intermetallic TiZnIn2 (space group P4/mmm, tetragonal), lattice parameters set to ScZnIn2 values
functional: TPSS
theoretical VBM–CBM gap: 0.00 eV

La3Tl3Se2STe3 (space group Cm, monoclinic)
functional: MACE-MPA-0 (machine-learned potential)
polycrystalline transverse sound velocity: 1.556 km s⁻¹
Θ_D (elastic): 156.9 K

SrAg2GaSn (space group I4mm)
functional: DFT-r2SCAN
bulk resistivity × MFP, c direction: 11.29 10⁻¹⁶ Ω m²

Ba2N2Cl (space group C2/c, monoclinic)
functional: DFT-r2SCAN
mean interatomic distance between barium and its 5 nearest neighbouring atoms: 2.809 Å